Calculated properties

Calculations on an Au dopant on an In site in zincblende indium phosphide in F-43m, #216 (lowest-energy configuration for each charge state) with HSE06 yield a hydrostatic strain-induced shift in formation energy for charge state q = -2 at ΔV/V = -1.5%, with E_F at the valence band maximum of -42 meV, a hydrostatic strain-induced shift in formation energy for charge state q = -2 at ΔV/V = +1.5%, with E_F at the valence band maximum of 38 meV, an E_f(ε) − E_f(0) for charge state q = -2 with E_F at the VBM, biaxial strain ε = -2% in the (001) plane, most favorable orientation of -208 meV, an E_f(ε) − E_f(0) for charge state q = -2 with E_F at the VBM, biaxial strain ε = +2% in the (001) plane, most favorable orientation of -214 meV, a formation enthalpy change of the defect in charge state -2 with uniaxial loading along [110] to -1% strain, preferred orientation, Fermi energy at the valence-band edge of -116 meV and a formation enthalpy change of the defect in charge state -2 with uniaxial loading along [110] to +1% strain, preferred orientation, Fermi energy at the valence-band edge of -54 meV.